| formula | symmetry | system | observed | method | result |
|---|---|---|---|---|---|
| Cu2GeMgS2Se2 | C2 | - | - | DFT-HSE06 | theoretical density 4.390 g/cc; mean NN distance 2.320 Å; lattice parameter a 12.12 Å; cell length b 5.582 Å; c lattice constant 5.595 Å; β (conventional cell) 116.9 ° |
| PRuTa | Pnma | - | - | DFT-PBEsol | volume 13.8 Å³/atom |
| O5Sr4Zn | I4 | - | - | MACE-MPA-0 (machine-learned potential) | E_form -2.50 eV per atom |
| Al3Pt2 | P63/mmc | under 9 GPa pressure | Al3Pt2 (phase not stated) at ambient pressure: density 9.862 g/cm³ (phase stable below 1794 K, X-ray) | DFT-r2SCAN | lattice parameter a 3.827 Å; c lattice constant 12.65 Å; theoretical density 9.750 g/cc; mean NN distance 2.467 Å; shortest Al–X distance (X in the first shell) 2.433 Å; first-shell Al bond distance (max.) 2.690 Å |
| MgPt2Sc3 | P4/mmm | - | - | DFT (LDA) | electronic density of states near the Fermi level (within about 0.2 eV) 0.780 states/eV per atom |
| GaIr3La2Si4 | P-4m2 | under 1.5 GPa pressure | - | DFT-HSE06 | computed bandgap 0.00 eV |
| L12 Ir3Sc | Pm-3m | - | - | rSCAN | volume 15.1 Å³/atom |
| Au6Cd | R-3 | - | - | DFT-PBEsol | volume 17.4 Å³/atom |